DFT results

Within HSE06 hybrid DFT, AgCaCoH6 (F-43m) is found to have a computed minimum vertical band gap of 4.412 eV.